Calculated properties

crystal, symmetry, system, method, result
ScTaRu2, Fm-3m, "(110) surface, 8.9 Å film", PBEsol, vacuum work function 4.4 eV
titanium bismuth aluminum oxide TiBi2AlO6, R-3, -, r2SCAN, atomic volume 12 Å³/atom
ordered Cd0.5Hg0.5S0.5Se0.5, Pmm2, "neutral Se vacancy defect (VSe), 32-atom cell, from the pure elements", PBE, defect formation enthalpy ΔH_f 1.6 eV
MgZn2Al2Si3N8, Pm, -, PBEsol, directional harmonic mean hole mass ⟨1/m_h*⟩⁻¹ 0.964 m0; mixing energy relative to Zn3Al2Si3N8 and Mg3Al2Si3N8 in the Pm structure 0.920 meV per atom